Calculated properties

BaCo3(P2O7)2 (No. 14) by r²SCAN+U → band gap pressure coefficient -0.1 meV/GPa, calculated volumetric deformation potential of the energy gap 0.01 eV, calculated change in the smallest direct energy gap per unit volumetric strain 0.00 eV, logarithmic volume derivative of the magnetic moment 0.00, modulus of hydrostatic compression 89.4 GPa
BaAgPS4 (No. 82) by r²SCAN+rVV10 → band gap pressure coefficient -84.1 meV/GPa, calculated volumetric deformation potential of the energy gap 1.73 eV, calculated change in the smallest direct energy gap per unit volumetric strain 1.46 eV, modulus of hydrostatic compression 20.6 GPa
ScPS4 (P21/c) by r²SCAN+rVV10 → band gap pressure coefficient -14.9 meV/GPa, calculated volumetric deformation potential of the energy gap 0.34 eV, calculated change in the smallest direct energy gap per unit volumetric strain 0.34 eV, modulus of hydrostatic compression 22.9 GPa
bismuth tantalate (No. 30) by r2SCAN → band gap pressure coefficient -38.7 meV/GPa, calculated volumetric deformation potential of the energy gap 4.00 eV, modulus of hydrostatic compression 103 GPa
Sr5Bi3O (No. 140) by r²SCAN+rVV10 → band gap pressure coefficient -4.4 meV/GPa, calculated volumetric deformation potential of the energy gap 0.15 eV, calculated change in the smallest direct energy gap per unit volumetric strain 0.15 eV, logarithmic volume derivative of the magnetic moment 0.37, modulus of hydrostatic compression 35.0 GPa
NaBaEuSi3O9 (No. 19) by r2SCAN → band gap pressure coefficient 9.6 meV/GPa, calculated volumetric deformation potential of the energy gap -0.74 eV, calculated change in the smallest direct energy gap per unit volumetric strain -0.76 eV, logarithmic volume derivative of the magnetic moment 0.08, modulus of hydrostatic compression 76.8 GPa
C7H4Ag2O6S (No. 2) by r²SCAN+rVV10 → band gap pressure coefficient 24.8 meV/GPa, calculated volumetric deformation potential of the energy gap -0.72 eV, calculated change in the smallest direct energy gap per unit volumetric strain -0.82 eV, modulus of hydrostatic compression 28.9 GPa
Ag2TiF7 (No. 15) by r2SCAN → band gap pressure coefficient -2.5 meV/GPa, calculated volumetric deformation potential of the energy gap 0.10 eV, calculated change in the smallest direct energy gap per unit volumetric strain 1.17 eV, logarithmic volume derivative of the magnetic moment 0.16, modulus of hydrostatic compression 41.9 GPa